First-principles data

mBEEF predicts that As₃InTi₄ (No. 194) has a DOS near E_F (about ±0.4 eV) of 0.657 states/eV per atom.